Calculated properties

amorphous HfO2 with 6.7 OH per nm², reaction O-H* + HfCpCl3 → O-Hf(C5H5)Cl2* + HCl (HfCpCl3 = trichloro(cyclopentadienyl)hafnium), 1.19 nm² cell, gas at 10 Pa
functional: transition-state theory on r²SCAN+rVV10
remark: this method missed its lab check on sticking probabilities; from a constrained structure, not a true saddle; one patch of a glass that a learned potential made; with estimated vibrations
log10 of the net rate per site in s⁻¹, ignoring competing reactions (150 °C): -0.9
log10 of the net rate per site in s⁻¹, ignoring competing reactions (250 °C): 1.7
log10 of the net rate per site in s⁻¹, ignoring competing reactions (350 °C): 3.3
log10 of the net rate per site in s⁻¹, ignoring competing reactions (450 °C): 3.9

chlorine-terminated Si(001)-2×1 surface, reaction AsH3(g) + Cl* → AsH2* + HCl(g) (exchange with a surface group; the two bonds swap partners) at a surface Ge atom next to Ge, 2.36 nm² cell
functional: ωB97M-V//r²SCAN+rVV10
remark: not checked against measurements
adsorption energy before reaction (negative if bound): -0.15 eV
reaction energy (from the separated reactants to the separated products): -0.07 eV
reaction energy (from the separated reactants to the adsorbed products, before desorption): 0.06 eV

hydroxylated (101) surface of α-cristobalite SiO2, 4.9 OH nm⁻², all single silanols, reaction O-WF5* + H2O → O-WF4(OH)* + HF (co-reactant's ligand exchange; following O-H* + WF6 → O-WF5* + HF; the grafted W is bonded to one O of the surface), 1.63 nm² cell
functional: r²SCAN+rVV10
zero-point correction to the activation barrier (from the adsorbed state): -0.05 eV
zero-point correction to the transition-state energy (relative to the separated reactants): 0.06 eV
zero-point correction to the adsorption energy before reaction: 0.11 eV
zero-point correction to the reaction energy (from the separated reactants to the separated products): -0.02 eV

gas-phase reaction B(NEtMe)3 + H2O → B(NEtMe)2(OH) + HNEtMe
functional: ωB97M(2)//PBE0-D3(BJ)
remark: not checked against measurements
reaction enthalpy at 298 K: -28.4 kJ/mol

amorphous In-Ga-Zn oxide (In:Ga:Zn = 10:1:1), O atom (neighbours Zn at 2.01 Å (which has 5 O), In at 2.12 Å (5 O), In at 2.19 Å (6 O), In at 2.24 Å (6 O); 2.55 Å from the defect) at an O vacancy holding one H (charge +1; as H on metal; the missing O was bonded to 4 In; nearest metals In at 2.0 Å, In at 2.3 Å, In at 2.6 Å, In at 2.7 Å and Ga at 3.4 Å)
functional: LAK on r²SCAN geometries
remark: such values missed their lab check; a learned potential made the glass
quadrupole coupling C_Q of ¹⁷O: -1.21 MHz
field-gradient asymmetry η: 0.41

tetragonal TiPbO3, tungsten in an interstitial position
functional: r2SCAN
remark: the spin is unsure; a lower state may be missing; the guest may have taken a host atom's site; this charge state isn't settled
local moment on the W atom (charge +5, in its PAW sphere): 0.26 μB
local moment on the W atom (charge +3, in its PAW sphere): -0.08 μB

the reaction SiClI2* → SiClI* + I* on Mo/Si-terminated tetragonal MoSi2(110)
functional: rev-vdW-DF2
remark: this method missed its lab check; further bonds break past the saddle; the top lies below the separated reactants or products
activation barrier from the adsorbed reactant: 0.12 eV

transfer of one C atom from CCHCHC* to the Si/Ti-terminated C54-TiSi2(131) surface (axes a < b < c) to give CHCHC* and C*
functional: optB88-vdW//rev-vdW-DF2
remark: the same calculation in rev-vdW-DF2 missed its lab check; the saddle has no imaginary mode on a rigid slab; the barrier may be too low, as DFT didn't follow the whole path
activation barrier from the adsorbed reactant: 1.52 eV